* tetragonal Sr2AuAl7 in No. 99: r2SCAN bandwidth of hyperbolic dispersion 0.00 eV, avg. Im ε_inter for λ from 800 to 2500 nm 31
* cubic Ca12Ag6Ga in No. 204: r2SCAN DOS at E_F 0.78 per eV per atom
* trigonal Cs3LiPu2Br9 in No. 164: r2SCAN+U occupied Br 4p band center relative to the Fermi level -4.42 eV
* MgTi2Pt3 in P4/mmm: r2SCAN interband ε_2 at 3 eV 14, interband ε_2 at 5 eV 10
* ZnSe2O5 in C2/c: r2SCAN volume 13.4 Å3/atom
* monoclinic YRuF6 in No. 12: r2SCAN V_zz(Y) -3.45 ×10²¹ V/m², η_Q(Y) 0.17, V_zz(Ru) -25.0 ×10²¹ V/m², η_Q(Ru) 0.01, absolute value of eQV_zz/h at the ruthenium nucleus 278 MHz, position of the highest-frequency peak in the ruthenium NQR spectrum 83.3 MHz
* hexagonal LaZrPd4Al2 in No. 187: r2SCAN average volume of lanthanum atoms by Bader partitioning 22.1 Å^3, average volume of zirconium atoms by Bader partitioning 14.2 Å^3, average volume of palladium atoms by Bader partitioning 23.6 Å^3, average volume of aluminum atoms by Bader partitioning 10.0 Å^3
* monoclinic Nb2VC2 in No. 12: r2SCAN bulk modulus K 235 GPa
* rhombohedral Sr3ScIrO6 in No. 167: r2SCAN modulus of elasticity in shear 67.4 GPa, Young's modulus E 171 GPa, transverse contraction ratio 0.27, D_calc 6.58 g/cm3, B 125 GPa, universal anisotropy index A^U 0.24
* monoclinic potassium hexafluorohafnate (K2HfF6) in No. 15: r2SCAN 44 component of the elastic stiffness tensor in Voigt notation 19.3 GPa, 55 component of the elastic stiffness tensor in Voigt notation 23.8 GPa, 66 component of the elastic stiffness tensor in Voigt notation 20.5 GPa, 15 component of the elastic stiffness tensor in Voigt notation 0.1 GPa, 25 component of the elastic stiffness tensor in Voigt notation -8.0 GPa, 35 component of the elastic stiffness tensor in Voigt notation -6.0 GPa
* tetragonal MoPt8 in No. 139: r2SCAN volume 15.2 Å3/atom
* orthorhombic ScPt in No. 63: r2SCAN Drude plasma frequency 4.93 eV, rms electron group velocity at E_F 4.91 ×10⁵ m/s, ρ·λ 10.5 ×10⁻¹⁶ Ω m², ω_p,min 3.60 eV, largest principal value of ω_p 5.78 eV, ρ_0λ along the best axis 8.10 ×10⁻¹⁶ Ω m²
* CoPdZn2 in P4/mmm: r2SCAN average spin moment m_s per Co site including the moments it induces 1.49 μB
* monoclinic Sr2CdUO6 in No. 14: r2SCAN V_zz(U) 8.31 ×10²¹ V/m², η_Q(U) 0.20
* orthorhombic BaLa3Mg4 in No. 47: r2SCAN volume 33.7 Å3/atom
* tetragonal VCrPd6 in No. 123: r2SCAN absolute value of eQV_zz/h at the chromium nucleus 3.51 MHz, position of the highest-frequency peak in the chromium NQR spectrum 1.76 MHz